1. cubic Y2O3 (space group Ia-3), N on O's site next to N on O's site, charge +1, C2 symmetry: HSE06 at r2SCAN's lattice bond length N-N (at the defect) 1.376 Å